First-principles data

Within harmonic transition-state theory on r2SCAN+rVV10//rev-vdW-DF2, the reaction Ru(Me-amd)2(CO)2* → Ru(CH3NC(CH3)NCH2)(Me-amd)(CO)2* + H* on Ru(0001) precovered with 12.6 Si per nm² (1.59 nm² cell, Me-amd: N,N'-dimethylacetamidinate) (remark: the same calculation in rev-vdW-DF2 missed its lab check on clean surfaces' barriers; the layer has a lower arrangement that the search missed; the surface itself rearranges; the search may have missed a lower arrangement of the layer) is found to have a log10 of the reactive sticking coefficient at 300 °C of -2.2.
Within harmonic transition-state theory on r2SCAN+rVV10//rev-vdW-DF2, the reaction MoCp(CO)2(NO)* → Mo(CO)2(NO)* + (Cp)* on Mo(110) precovered with 6.8 O per nm² (periodic surface cell of 1.75 square nanometres) (remark: the same calculation in rev-vdW-DF2 missed its lab check on clean surfaces' barriers; DFT didn't follow the whole path; the saddle is mainly another motion than the bond's breaking; may be too fast, as any rise to the separated fragments isn't counted) is found to have a decadic logarithm of the reactive sticking coefficient at 300 °C in the absence of blocking by the layer of 0.0.